An O atom (bonded to 2 In and 2 Zn; 2.96 Å from the defect) at an O vacancy holding one H (charge -1; as H on metal; the missing O was bonded to 2 In and 2 Zn; nearest metals Zn at 1.9 Å, In at 2.1 Å, In at 2.3 Å, Zn at 2.7 Å and Zn at 3.2 Å) in amorphous indium zinc oxide with an atomic In:Zn ratio of 1:2 was studied in LAK on r2SCAN geometries (remark: such values missed their lab check; a learned potential made the glass; it may ionize in a larger cell; metals trap two of the electrons, and in HSE06 such forms are almost never as stable as charge +1), where its quadrupole coupling C_Q of ¹⁷O equals 1.65 MHz.
Within r2SCAN with semicore states, an O atom (bonded to 1 In and 2 Ga at 1.85 to 2.13 Å) in amorphous In-Ga-Zn-O (In:Ga:Zn = 1:4:1) (quenched sample no. 4, free of defects) (remark: such values missed their lab check; a learned potential made the glass) is found to have a quadrupole coupling C_Q of ¹⁷O of 5.51 MHz.
Within HSE06 on r2SCAN geometries, an O atom (bonded to 1 In and 2 Ga; 2.60 Å from the defect) at an O vacancy (charge 0; the missing O was bonded to 3 Ga; nearest metals Ga at 1.5 Å, Ga at 1.5 Å, Ga at 3.4 Å, Ga at 3.7 Å and Ga at 3.7 Å) in amorphous indium gallium oxide with an atomic In:Ga ratio of 1:5 (remark: such values missed their lab check; a learned potential made the glass; includes a lasting rearrangement of the glass) is found to have a quadrupole coupling C_Q of ¹⁷O of 5.13 MHz.
Within HSE06 on r2SCAN geometries, an O atom (bonded to 2 In and 2 Zn; 2.99 Å from the defect) at an O vacancy (charge 0; the missing O was bonded to 3 In and 1 Zn; nearest metals Zn at 1.6 Å, In at 2.1 Å, In at 2.3 Å, In at 2.8 Å and In at 2.9 Å) in amorphous In-Ga-Zn-O (In:Ga:Zn = 5:1:6) (remark: such values missed their lab check; a learned potential made the glass) is found to have a quadrupole coupling C_Q of ¹⁷O of 3.93 MHz.
Within r²SCAN, an O atom (bonded to 1 In, 1 Ga and 2 Zn; 2.86 Å from the defect) at an O vacancy holding one H (charge -1; as H on metal; the missing O was bonded to 2 In, 1 Ga and 1 Zn; nearest metals In at 2.0 Å, In at 2.2 Å, Zn at 2.5 Å, Ga at 3.0 Å and Zn at 3.1 Å) in amorphous In-Ga-Zn-O (In:Ga:Zn = 2:1:3) (remark: such values missed their lab check; a learned potential made the glass; metals trap two of the electrons, and in HSE06 such forms are almost never as stable as charge +1) is found to have a quadrupole coupling C_Q of ¹⁷O of 3.41 MHz and a field-gradient asymmetry η of 0.69.
An O atom (bonded to 3 Ga and 1 Zn; to 3 Ga without the defect; 3.50 Å from the defect) at an O vacancy holding one H (charge +1; as H on metal; the missing O was bonded to 3 Ga; nearest metals Ga at 1.6 Å, Ga at 2.0 Å, Ga at 3.0 Å, Ga at 3.1 Å and Zn at 3.3 Å) in amorphous gallium zinc oxide with an atomic Ga:Zn ratio of 5:1 was studied in HSE06 on r2SCAN geometries (remark: such values missed their lab check; a learned potential made the glass; includes a lasting rearrangement of the glass), where its quadrupole coupling C_Q of ¹⁷O equals 4.08 MHz.
Within r²SCAN, an O atom (bonded to 1 Ga and 2 Zn; 3.44 Å from the defect) at interstitial H (charge -1; as H on metal; nearest metals Zn at 1.6 Å, Zn at 1.6 Å, Ga at 2.7 Å, Ga at 3.0 Å and Ga at 3.4 Å) in amorphous Ga-Zn oxide (Ga:Zn = 1:1) (remark: such values missed their lab check; a learned potential made the glass; usually not the lowest form at this charge; includes a lasting rearrangement of the glass) is found to have a quadrupole coupling C_Q of ¹⁷O of 5.27 MHz and a field-gradient asymmetry η of 0.52.
An O atom (bonded to 2 In and 2 Ga; to 1 In and 2 Ga without the defect; 3.17 Å from the defect) at an O vacancy holding two H (charge +2; as one H on metal and a hydroxyl; the missing O was bonded to 2 In and 2 Ga; nearest metals Ga at 1.8 Å, Ga at 1.9 Å, In at 2.7 Å, In at 3.2 Å and Ga at 3.5 Å) in amorphous In-Ga oxide (In:Ga = 2:1) was studied in HSE06 on r2SCAN geometries (remark: such values missed their lab check; a learned potential made the glass; includes a lasting rearrangement of the glass), where its quadrupole coupling C_Q of ¹⁷O equals 3.79 MHz.
Within HSE06 on r2SCAN geometries, an O atom (bonded to 1 In and 2 Ga; 3.18 Å from the defect) at an O vacancy (charge 0; the missing O was bonded to 4 In; nearest metals In at 1.7 Å, In at 2.1 Å, In at 2.1 Å, In at 2.3 Å and Ga at 3.3 Å) in amorphous In-Ga-Zn-O (In:Ga:Zn = 3:2:1) (remark: such values missed their lab check; a learned potential made the glass) is found to have a quadrupole coupling C_Q of ¹⁷O of 4.49 MHz.
Within r²SCAN, an O atom (bonded to 3 Ga; 2.79 Å from the defect) at an O vacancy holding one H (charge -1; as H on metal; the missing O was bonded to 1 In and 3 Ga; nearest metals Ga at 1.4 Å, Ga at 2.0 Å, Ga at 2.3 Å, In at 3.1 Å and Ga at 3.3 Å) in amorphous indium gallium oxide with an atomic In:Ga ratio of 1:2 (remark: such values missed their lab check; a learned potential made the glass; metals trap two of the electrons, and in HSE06 such forms are almost never as stable as charge +1) is found to have a quadrupole coupling C_Q of ¹⁷O of -4.98 MHz and a field-gradient asymmetry η of 0.83.
Within HSE06 on r2SCAN geometries, an O atom (bonded to 1 In and 2 Zn; to 1 In and 3 Zn without the defect; 2.84 Å from the defect) at interstitial H (charge -1; as H on metal; nearest metals Zn at 1.6 Å, Zn at 1.7 Å, In at 3.0 Å, Zn at 3.0 Å and In at 3.1 Å) in amorphous indium zinc oxide with an atomic In:Zn ratio of 1:3 (remark: such values missed their lab check; a learned potential made the glass; the structure isn't a minimum in HSE06; usually not the lowest form at this charge; the sign means little, as η is near 1) is found to have a quadrupole coupling C_Q of ¹⁷O of 1.00 MHz.
Within r²SCAN, an O atom (bonded to 1 In and 3 Zn; 2.55 Å from the defect) at interstitial H (charge -1; as H on metal; nearest metals In at 1.9 Å, Zn at 2.0 Å, In at 2.2 Å, In at 3.0 Å and In at 3.4 Å) in amorphous In-Zn oxide (In:Zn = 1:1) (remark: such values missed their lab check; a learned potential made the glass; usually not the lowest form at this charge; includes a lasting rearrangement of the glass) is found to have a quadrupole coupling C_Q of ¹⁷O of 1.25 MHz and a field-gradient asymmetry η of 0.81.
An O atom (bonded to 1 In, 1 Ga and 1 Zn; 2.41 Å from the defect) at an O vacancy with one H 3.7 Å away (charge -1; as H on metal; the missing O was bonded to 1 In and 2 Zn; the metals nearest to the vacant site are In at 1.7 Å, Zn at 1.8 Å, Zn at 1.9 Å, Zn at 2.5 Å and Zn at 3.2 Å) in amorphous InGaZnO4 of low density (5.24 g/cm³) was studied in LAK on r2SCAN geometries (remark: such values missed their lab check; a learned potential made the glass; metals trap two of the electrons, and in HSE06 such forms are almost never as stable as charge +1), where its quadrupole coupling C_Q of ¹⁷O equals 4.66 MHz.
An O atom (bonded to 1 Ga and 3 Zn at 1.84 to 2.13 Å) in amorphous Ga-Zn oxide (Ga:Zn = 1:2) (defect-free, quenched sample 6) was studied in LAK on r2SCAN geometries (remark: such values missed their lab check; a learned potential made the glass; the sign means little, as η is near 1), where its quadrupole coupling C_Q of ¹⁷O equals 2.06 MHz.
Within r²SCAN, an O atom (bonded to 4 Zn; 3.19 Å from the defect) at an O vacancy holding one H (charge +1; as H on metal; the missing O was bonded to 4 Zn; nearest metals Zn at 1.6 Å, Zn at 2.0 Å, Zn at 2.1 Å, Zn at 2.9 Å and Zn at 3.5 Å) in amorphous gallium zinc oxide with an atomic Ga:Zn ratio of 1:5 (remark: such values missed their lab check; a learned potential made the glass) is found to have a quadrupole coupling C_Q of ¹⁷O of -1.81 MHz and a field-gradient asymmetry η of 0.68.
Within r²SCAN, an O atom (bonded to 3 In; 3.92 Å from the defect) at an O vacancy with one H 3.2 Å away (charge -1; as H on metal; the missing O was bonded to 4 In; the metals nearest to the vacant site are In at 1.8 Å, In at 1.8 Å, In at 2.4 Å, In at 3.8 Å and In at 3.8 Å) in amorphous indium gallium oxide with an atomic In:Ga ratio of 3:1 (remark: such values missed their lab check; a learned potential made the glass; metals trap two of the electrons, and in HSE06 such forms are almost never as stable as charge +1) is found to have a quadrupole coupling C_Q of ¹⁷O of 3.01 MHz and a field-gradient asymmetry η of 0.12.